Simulation summary

Task: estimate the r2SCAN+SOC result for Pb substituting for Sn in La3Sn4Bi [I4/mcm] (1 in 16).
Answer: mean density of states in a window of roughly ±0.4 eV centred on E_F 0.540 states/eV per atom

Q: What does HSE12s give for a neutral Mg-on-Zn antisite in MgLaZn2In [I-4m2] (25-atom cell)?
A: The mean density of states in a window of roughly ±0.4 eV centred on E_F is 0.472 states/eV per atom.